added Cu atom in a-Ta40W35Si25, relaxed from the largest voids, mean over sites by RPBE on r²SCAN geometries (remark: not checked against measurements; a learned potential made the glass; the glass settled further at some sites) → E_sol (ref. bulk Cu) 0.49 eV
Ru (P63/mmc), Cl trapped at a vacancy, Cl next to 9 Ru, including the vacancy's formation, Cl taken from Cl2 gas by r²SCAN+rVV10 on rescaled r²SCAN geometries (remark: not checked against measurements) → energy of solution ΔE_sol (ZPE not included) 3.52 eV, ZPE-corrected solution energy (ZPE from r2SCAN) 3.55 eV
added Cu atom in a-TiB2, relaxed from the largest voids, mean over sites by r2SCAN (remark: not checked against measurements; a learned potential made the glass; the glass settled further at some sites) → E_sol (ref. bulk Cu) 0.00 eV
tungsten mononitride (WN) (Pm-3m, no. 221), manganese in an interstitial position by optB86b-vdW on r²SCAN geometries (remark: not checked against measurements) → dissolution energy of Mn, referenced to bulk Mn -0.07 eV
amorphous ZrSiO4, one He atom, at one cell's lowest site, centred 2.86 Å from the nearest atom of the undisturbed glass, closest contact He to O 2.87 Å by r²SCAN+rVV10 (remark: not checked against measurements; a learned potential made the glass) → binding energy of the dissolved species in the host (free gas as zero, negative if bound) -0.04 eV, vibrational zero-point contribution to the solution energy E_sol 0.02 eV
cobalt monoaluminide (CoAl) (Pm-3m, no. 221), S bound to the Al vacancy, S next to 8 Co and 6 Al, including the vacancy's formation, S taken from S2 gas, removed Al referred to the pure element by PBEsol on rescaled r²SCAN geometries (remark: not checked against measurements; run without spin, though r2SCAN would give the crystal moments) → energy of solution ΔE_sol (ZPE not included) 1.61 eV, ZPE-corrected solution energy (ZPE from r2SCAN) 1.63 eV
titanium trialuminide (TiAl3) (I4/mmm, no. 139), aluminum-site magnesium, the lowest of the inequivalent sites by RPBE on r²SCAN geometries (remark: not checked against measurements) → Mg impurity formation energy, referenced to bulk Mg and bulk Al 0.96 eV
platinum dialuminide (PtAl2) (Fm-3m, no. 225), Cl bound to the Al vacancy, Cl next to 4 Pt and 6 Al, including the vacancy's formation, Cl taken from HCl with release of H2, removed Al referred to the pure element by r²SCAN+rVV10 on rescaled r²SCAN geometries (remark: not checked against measurements) → energy of solution ΔE_sol (ZPE not included) 3.02 eV, ZPE-corrected solution energy (ZPE from r2SCAN) 2.99 eV
tungsten semicarbide (W2C) (P-31m, no. 162), tungsten-site silicon by RPBE on r²SCAN geometries (remark: not checked against measurements) → Si impurity formation energy, referenced to bulk Si and bulk W 1.89 eV
wolfram (W) (Im-3m, no. 229), one hydrogen atom captured by a single vacancy, H next to 5 W, including the vacancy's formation, H taken from H2 gas by RPBE on rescaled r²SCAN geometries (remark: not checked against measurements) → energy of solution ΔE_sol (ZPE not included) 3.08 eV
added Pb atom in a-Si3N4, charge +2, Fermi level at mid-gap, mean over cells' lowest sites by r2SCAN (remark: not checked against measurements; a learned potential made the glass; the guest binds to a flaw of the glass in some cells) → E_sol (ref. bulk Pb) 2.67 eV, formation energy with μ_Pb set to the energy of an isolated Pb atom -0.15 eV
Si4O5N2 in non-crystalline form, one NH3 molecule, at one cell's lowest site, centred 2.32 Å from the nearest atom of the undisturbed glass, closest contact N to Si 2.01 Å by PBE0-D3(BJ) on r²SCAN+rVV10 geometries (remark: not checked against measurements; a learned potential made the glass) → binding energy of the dissolved species in the host (free gas as zero, negative if bound) -0.98 eV
non-crystalline SiO2 of normal mass density from a bond-switching simulation, one N2 molecule, at one cell's lowest site, centred 3.25 Å from the nearest atom of the undisturbed glass, closest contact N to O 3.13 Å by r²SCAN+rVV10 (remark: not checked against measurements; the glass is a bond-switching model) → binding energy of the dissolved species in the host (free gas as zero, negative if bound) -0.30 eV, vibrational zero-point contribution to the solution energy E_sol 0.02 eV
RhAl (Pm-3m), O trapped at a vacancy of Al, O next to 4 Al and 1 Rh, one Rh atom moved from its own site to a site of Al, including the vacancy's formation, O taken from H2O with release of H2, removed Al referred to the pure element by PBEsol on rescaled r²SCAN geometries (remark: not checked against measurements) → energy of solution ΔE_sol (ZPE not included) 4.57 eV, ZPE-corrected solution energy (ZPE from r2SCAN) 4.34 eV
tantalum disilicide (TaSi2) (P6222, no. 180), silicon-site molybdenum, rich limits set by the pure elements or spontaneous vacancies, ignoring other compounds by RPBE on r²SCAN geometries (remark: not checked against measurements) → dissolution energy of Mo from bulk Mo (Ta-rich) 1.49 eV, dissolution energy of Mo from bulk Mo (Si-rich) 2.15 eV
titanium disilicide (TiSi2) (Fddd, no. 70), titanium-site ruthenium by optB86b-vdW on r²SCAN geometries (remark: not checked against measurements) → Ru impurity formation energy, referenced to bulk Ru and bulk Ti 0.48 eV